DFT results

formula & system & method & remark & BDE at 298 K [kJ/mol] \\
\hline
gas-phase reaction Zn(acac)2(OMe2) → Zn(acac)2 + Me2O & acac: acetylacetonato & r²SCAN-D4//PBE0-D3(BJ) & not checked against measurements; a ligand is only loosely held & 24.2 \\